DFT results

compound	symmetry	functional	result
Ti5Si3N	P6_3/mcm	r²SCAN	unscreened Drude plasma energy 2.61 eV; minimum unscreened plasma energy over polarizations 2.32 eV; lowest plasmon energy ħω_pl 17.22 eV; percentage of solar radiation absorbed by an opaque slab 47 %; light transmittance τ_v of a 10 nm layer 24 %; hyperbolic spectral bandwidth Δ(ħω) 0.00 eV
Sn4Ga3MgBa2	P-4m2	r²SCAN	unscreened Drude plasma energy 4.61 eV; minimum unscreened plasma energy over polarizations 1.19 eV; lowest plasmon energy ħω_pl 11.46 eV; percentage of solar radiation absorbed by an opaque slab 40 %; light transmittance τ_v of a 10 nm layer 16 %; hyperbolic spectral bandwidth Δ(ħω) 0.24 eV
NiErGe	Pnma	r²SCAN	unscreened Drude plasma energy 3.69 eV; minimum unscreened plasma energy over polarizations 3.26 eV; lowest plasmon energy ħω_pl 16.31 eV; percentage of solar radiation absorbed by an opaque slab 51 %; light transmittance τ_v of a 10 nm layer 32 %; hyperbolic spectral bandwidth Δ(ħω) 0.00 eV
Zn8Au2Cu3	Cmmm	r²SCAN	unscreened Drude plasma energy 6.92 eV; minimum unscreened plasma energy over polarizations 6.70 eV; lowest plasmon energy ħω_pl 10.41 eV; plasmonic figure of merit −ε′/ε″ at 633 nm 2.1; percentage of solar radiation absorbed by an opaque slab 18 %; light transmittance τ_v of a 10 nm layer 30 %
AlTa4C2S	P-6m2	r²SCAN	unscreened Drude plasma energy 4.79 eV; minimum unscreened plasma energy over polarizations 1.99 eV; lowest plasmon energy ħω_pl 22.50 eV; plasmonic figure of merit −ε′/ε″ at 633 nm 0.15; percentage of solar radiation absorbed by an opaque slab 40 %; light transmittance τ_v of a 10 nm layer 30 %
HfBiBa2O6	I4/m	r²SCAN	unscreened Drude plasma energy 2.58 eV; minimum unscreened plasma energy over polarizations 2.49 eV; lowest plasmon energy ħω_pl 1.21 eV; interband threshold energy E_ib 2.07 eV; extent of the optically clear region above the plasmon energy 0.86 eV; percentage of solar radiation absorbed by an opaque slab 77 %
Au8Zn	I4/mmm	r²SCAN	unscreened Drude plasma energy 7.79 eV; minimum unscreened plasma energy over polarizations 7.73 eV; plasmonic figure of merit −ε′/ε″ at 633 nm 3.9; percentage of solar radiation absorbed by an opaque slab 20 %; light transmittance τ_v of a 10 nm layer 57 %; hyperbolic spectral bandwidth Δ(ħω) 0.00 eV
AgAuBi6	R-3	r2SCAN+rVV10	unscreened Drude plasma energy 5.37 eV; lowest plasmon energy ħω_pl 12.99 eV; plasmonic figure of merit −ε′/ε″ at 633 nm 0.75; percentage of solar radiation absorbed by an opaque slab 22 %; light transmittance τ_v of a 10 nm layer 16 %; hyperbolic spectral bandwidth Δ(ħω) 0.00 eV
CoHfSi	P4/nmm	r²SCAN	unscreened Drude plasma energy 3.47 eV; minimum unscreened plasma energy over polarizations 3.12 eV; lowest plasmon energy ħω_pl 19.22 eV; plasmonic figure of merit −ε′/ε″ at 633 nm 0.35; percentage of solar radiation absorbed by an opaque slab 45 %; light transmittance τ_v of a 10 nm layer 28 %
AgCrY2C	P4/mmm	r²SCAN	unscreened Drude plasma energy 3.32 eV; minimum unscreened plasma energy over polarizations 2.84 eV; lowest plasmon energy ħω_pl 12.68 eV; percentage of solar radiation absorbed by an opaque slab 53 %; light transmittance τ_v of a 10 nm layer 37 %; hyperbolic spectral bandwidth Δ(ħω) 0.00 eV
CoMgLa2Sb	P4/mmm	r2SCAN+rVV10	unscreened Drude plasma energy 3.15 eV; minimum unscreened plasma energy over polarizations 2.88 eV; lowest plasmon energy ħω_pl 12.92 eV; percentage of solar radiation absorbed by an opaque slab 51 %; light transmittance τ_v of a 10 nm layer 28 %; hyperbolic spectral bandwidth Δ(ħω) 0.00 eV
Al9Ru2Ca	P6/mmm	r²SCAN	unscreened Drude plasma energy 2.84 eV; minimum unscreened plasma energy over polarizations 2.20 eV; lowest plasmon energy ħω_pl 16.52 eV; percentage of solar radiation absorbed by an opaque slab 47 %; light transmittance τ_v of a 10 nm layer 13 %; hyperbolic spectral bandwidth Δ(ħω) 0.00 eV